Calculated properties

We ran HSE on RbPbMnCl5 (C2/c) and found that its theoretical minimum direct band gap is 4.71 eV and its theoretical E$_g$ (with SOC) is 4.00 eV.